Calculated properties

Q: What does r²SCAN give for KNb₃O₈ [Pm-3m]?
A: The ρ is 5.79 g/cm^3 and the cohesive energy (E_coh) is 5.88 eV atom⁻¹.

Q: What does r²SCAN give for MgCd2Pb [P4/mmm]?
A: The magnetic moment per atom is 0.00 Bohr magnetons per atom.

Task: estimate the r²SCAN result for RbPO₃ [Cc].
Answer: electronic contribution to the dielectric constant from r2SCAN 2.16

Q: What does r²SCAN+rVV10 give for MnRhTe [F-43m]?
A: The magnetic moment per atom is 1.37 Bohr magnetons per atom.

Q: What does r²SCAN give for Li4VO4F [P-1]?
A: The ρ is 2.53 g/cm^3, the formation energy ΔE_cp relative to the most competing phases is 12 meV per atom and the cohesive energy (E_coh) is 4.99 eV atom⁻¹.

Task: estimate the HSE06 without dispersion (on r²SCAN+rVV10's structures) result for 1T-Sc₂CCl₂ (scheme: MBD-FI, parts: layers).
Answer: E_exf (HSE06, no dispersion) -2.9 meV Å⁻²

Task: estimate the r²SCAN result for ordered Cs₀.₈K₀.₂Br [R-3m].
Answer: formation energy -2.01 eV atom⁻¹

Task: estimate the r²SCAN result for VNi₂Be [Fm-3m].
Answer: largest local moment 0.53 μB, magnetization 0.34 T, Fermi-level spin polarization magnitude 41 % and energy of the lowest non-ferromagnetic order relative to the ferromagnetic state 10 meV per magnetic atom

Q: What does r²SCAN+D4 give for PI3Cl2 [Pmmn]?
A: The calculated VBM–CBM gap is 1.90 eV.

Q: What does r²SCAN+U, with Eu²⁺ and U = 5 eV give for EuYClF₄ [P4/nmm]?
A: The r2SCAN+U bandgap with 4f electrons treated as valence is 3.86 eV.

Task: estimate the PBE0 result for BaCa(CO₃)₂ [R-3c].
Answer: calculated VBM–CBM gap 7.43 eV

Q: What does GGA-PBE give for CeB₂ [P6/mmm]?
A: The G is 134 GPa and the Young's modulus E is 310 GPa.

Task: estimate the optB86b-vdW result for Cs₂CaSbI [P4/nmm].
Answer: ρ 3.85 g/cm^3 and formation energy ΔE_cp relative to the most competing phases 43 meV per atom

Task: estimate the r²SCAN result for ScRh₃B₂ [P6/mmm].
Answer: magnetic moment per atom 0.00 Bohr magnetons per atom

Q: What does r²SCAN linear response give for Sr₂Co₂O₅ [Pmmm]?
A: The width of the magnon spectrum calculated by linear response is 195 meV, the Weiss constant θ from linear-response J_ij is -1126 K and the spin-wave velocity v_sw from linear-response theory is 78.1 km/s.

Task: estimate the r²SCAN fit to orders, Monte Carlo result for Ba₃Cr₂O₈ [C2] (transition: Curie).
Answer: Curie temperature from exchange parameters fitted to energies of magnetic configurations 23 K